{"compound": "aqueous cleavage of the Si-O bond of Si(OH)2-O in the ring Si(OH)2O(SiH2O)3 (a cluster model of SiO2) by OH⁻", "system": "extra explicit waters: 3, etchant: 1 M, mechanism: associative", "method": "r2SCAN-D4/SMD//B3LYP-D4", "remark": "this method missed its lab check", "Gibbs energy barrier at 25 °C (largest rise from the reactants or any minimum reached first) [kJ/mol]": 65.2, "log10 of the Eyring rate per bond in s⁻¹ (25 °C, 1 mol/L of etchant)": 1.4}
{"compound": "Si–O hydrolysis (cluster: Si(OH)₃-OSiH₃, model for: SiO₂, reagent and solvent: water)", "system": "associative reaction in pure water with 2 more waters included explicitly", "method": "DLPNO-CCSD(T)/CBS//B3LYP-D4 plus ωB97M-V/SMD solvation", "remark": "this method missed its lab check", "Gibbs energy barrier at 25 °C (largest rise from the reactants or any minimum reached first) [kJ/mol]": 107.0, "log10 of the Eyring rate per bond in s⁻¹ (25 °C, in pure water)": -6.0}
{"compound": "silicon oxidation by aqueous H₂O₂ in the cluster approximation (Si-Si bond of SiH(SiH₃)F-SiH₃)", "system": "3 extra explicit H2O, [etchant] = 1 M, multistep oxidation pathway", "method": "ωB97M-V/SMD//B3LYP-D4", "remark": "this method missed its lab check", "Gibbs energy barrier at 25 °C (largest rise from the reactants or any minimum reached first) [kJ/mol]": 73.7, "log10 of the Eyring rate per bond in s⁻¹ (25 °C, 1 mol/L of etchant)": -0.1, "log10 of the second-order Eyring rate constant per bond in L mol⁻¹ s⁻¹ (25 °C, dilute limit)": -0.1}
{"compound": "aqueous Ge(OH)₂F-SiH₃ + OH⁻ reaction (Ge–Si cleavage, SiGe cluster model)", "system": "3 additional explicit water molecules, 1 M etchant, associative pathway, not the lowest path found", "method": "r2SCAN-D4/SMD//B3LYP-D4", "remark": "this method missed its lab check; ωB97M-V's barriers for Ge and SiGe are far above those from measured etch rates", "Gibbs energy barrier at 25 °C (largest rise from the reactants or any minimum reached first) [kJ/mol]": 116.0}
{"compound": "HF-induced splitting of Si(CH₃)(NH₂)₂-NHSiH₃ (SiCN model cluster) at its Si–N bond under aqueous conditions", "system": "extra explicit waters: 3, etchant: 1 M, mechanism: associative", "method": "r2SCAN-D4/SMD//B3LYP-D4", "remark": "this method missed its lab check; probably overstates the barrier, as another protonated group would leave first; ωB97M-V's Si-N barriers are far below those from measured etch rates", "Gibbs energy barrier at 25 °C (largest rise from the reactants or any minimum reached first, even off the path) [kJ/mol]": 67.3, "log10 of the Eyring rate per bond in s⁻¹ (25 °C, 1 mol/L of etchant)": 1.0}
{"compound": "aqueous cleavage of the As-O bond of As(OH)2-OAs(OH)2 (a cluster model of the native oxide of a III-V compound of As) by HF with H3O⁺", "system": "extra explicit H2O: 3, etchant: 1 mol/L, preassociated, pathway: direct, no adduct", "method": "LC-ωPBE-D3(BJ)/SMD//B3LYP-D4", "remark": "this method missed its lab check", "Gibbs energy barrier at 25 °C (largest rise from the reactants or any minimum reached first) [kJ/mol]": 58.1, "log10 of the Eyring rate per bond in s⁻¹ (25 °C, 1 mol/L of preassociated etchant)": 2.6}
{"compound": "Si-O cleavage by HF(aq) in Si(SiH₃)₃-OH (cluster model of Si)", "system": "extra explicit waters: 3, etchant: 1 M, mechanism: associative", "method": "r2SCAN-D4/SMD//B3LYP-D4", "remark": "this method missed its lab check", "Gibbs energy barrier at 25 °C (largest rise from the reactants or any minimum reached first) [kJ/mol]": 62.2, "log10 of the Eyring rate per bond in s⁻¹ (25 °C, 1 mol/L of etchant)": 1.9}
{"compound": "the aqueous cleavage of the Si-Ge bond of Si(GeH3)(OH)2-GeH3 (a cluster model of SiGe) by HF", "system": "3 further explicit waters, etchant at 1 mol/L, associative path", "method": "LC-ωPBE-D3(BJ)/SMD//B3LYP-D4", "remark": "this method missed its lab check; ωB97M-V's barriers for Ge and SiGe are far above those from measured etch rates", "Gibbs energy barrier at 25 °C (largest rise from the reactants or any minimum reached first) [kJ/mol]": 71.9, "log10 of the Eyring rate per bond in s⁻¹ (25 °C, 1 mol/L of etchant)": 0.2}
{"compound": "aqueous cleavage of the Si-O bond of Si(CH=CH2)(OH)2-OSiH3 (a cluster model of a low-k film or a silane's monolayer) by water", "system": "associative reaction in pure water with 3 more waters included explicitly", "method": "ωB97M-V/C-PCM//B3LYP-D4", "remark": "this method missed its lab check", "Gibbs energy barrier at 25 °C (largest rise from the reactants or any minimum reached first) [kJ/mol]": 105.0, "log10 of the Eyring rate per bond in s⁻¹ (25 °C, in pure water)": -5.6}
{"compound": "the aqueous cleavage of the Si-N bond of Si(OH)3-N(SiH3)2 (a cluster model of silicon nitride) by HF with H3O⁺", "system": "3 further explicit waters, etchant at 1 mol/L, its parts already together, associative path", "method": "ωB97M-V/SMD//B3LYP-D4", "remark": "this method missed its lab check; ωB97M-V's Si-N barriers are far below those from measured etch rates", "Gibbs energy barrier at 25 °C (largest rise from the reactants or any minimum reached first) [kJ/mol]": 53.2, "log10 of the Eyring rate per bond in s⁻¹ (25 °C, 1 mol/L of preassociated etchant)": 3.5}
{"compound": "H₃O⁺-mediated Si–O bond hydrolysis in Si(OH)₂F–OSi(OH)₃ (SiO₂ cluster model) in aqueous solution", "system": "extra explicit waters: 3, etchant: 1 M, mechanism: associative", "method": "PBE0-D3(BJ)/SMD//B3LYP-D4", "remark": "this method missed its lab check; probably too high, as the hydronium must stay beside the bond", "Gibbs energy barrier at 25 °C (largest rise from the reactants or any minimum reached first) [kJ/mol]": 75.6, "log10 of the Eyring rate per bond in s⁻¹ (25 °C, 1 mol/L of etchant)": -0.5}
{"compound": "oxidative attack of aqueous H₂O₂ on the Ge–Si bond of the Ge(OSiH₃)(SiH₃)₂-SiH₃ cluster used to model SiGe below its native oxide", "system": "3 extra explicit H2O, [etchant] = 1 M, multistep oxidation pathway", "method": "ωB97M-V/C-PCM//B3LYP-D4", "remark": "this method missed its lab check; ωB97M-V's barriers for Ge and SiGe are far above those from measured etch rates", "Gibbs energy barrier at 25 °C (largest rise from the reactants or any minimum reached first) [kJ/mol]": 108.0, "log10 of the Eyring rate per bond in s⁻¹ (25 °C, 1 mol/L of etchant)": -6.1}